Computed values

## F2 on the hydroxylated (-111) facet of monoclinic-phase ZrO2 bearing 4.5 bridging OH nm⁻², coverage 0.75 per nm², reacted: split into 2 × F (on Zr), 1 F-F bond opened
RPBE-D3//r²SCAN+rVV10 results
remark: not checked against measurements
reactive adsorption energy from the gas (negative if exothermic): -3.76 eV

## SiH3 on a clean silicon (100) surface, p(2×2) reconstruction with asymmetric (buckled) dimers, coverage 0.85 per nm², reacted: split into SiH (on Si) and 2 × H (on Si), 2 Si-H bonds opened
RPBE-D3//r²SCAN+rVV10 results
remark: the same calculation in r2SCAN+rVV10 missed its lab check; other products may be lower
reactive adsorption energy from the gas (negative if exothermic): -3.17 eV

## Cl2 on Ir(111) precovered with 0.25 ML O in fcc sites, (2×2) cell, coverage 0.98 per nm², reacted: split into 2 × Cl (on Ir), 1 Cl-Cl bond opened
RPBE results
remark: not checked against measurements; other products may be lower
reactive adsorption energy from the gas (negative if exothermic): -2.03 eV

## CH2 adsorbed on OH-terminated amorphous HfO2 (6.7 OH nm⁻²), coverage 0.84 per nm², reacted: CH3 (with H from the surface, on O)
RPBE-D3//r²SCAN+rVV10 results
remark: not checked against measurements; one small patch, and a learned potential made the glass; other products may be lower
reactive adsorption energy from the gas (negative if exothermic): -3.91 eV

## AlMe3 adsorbed on InP(100)-(2×2), ending in P dimers with one H each, coverage 0.72 per nm², reacted: split into AlC2H6 (on P) and CH3 (on P), 1 Al-C bond opened
ωB97M-V//r²SCAN+rVV10 results
remark: not checked against measurements; counts from the monomer, though the vapour can be largely dimers; other products may be lower
reactive adsorption energy from the gas (negative if exothermic): -2.16 eV

## BCl3 on the unpassivated (10-10) face of wurtzite ZnO, coverage 0.75 per nm², reacted: split into BCl2 (on O and Zn) and Cl (on Zn), 1 B-Cl bond opened
rev-vdW-DF2//r²SCAN+rVV10 results
remark: not checked against measurements; other products may be lower
reactive adsorption energy from the gas (negative if exothermic): -2.65 eV

## H2O on hydroxylated bixbyite Y2O3(111) with 3.1 bridging OH per nm², coverage 0.52 per nm², reacted: split into OH (on Y) and H (on O), 1 O-H bond opened
ωB97M-V//r²SCAN+rVV10 results
remark: not checked against measurements; other products may be lower
reactive adsorption energy from the gas (negative if exothermic): -1.11 eV

## MoO2Cl2 adsorbed on bare rutile TiO2(110), coverage 0.87 per nm², reacted: split into MoO2Cl (on O and Ti) and Cl (on Ti), 1 Mo-Cl bond opened
ωB97M-V//r²SCAN+rVV10 results
remark: not checked against measurements; depends on the slab's thickness; other products may be lower
reactive adsorption energy from the gas (negative if exothermic): -2.01 eV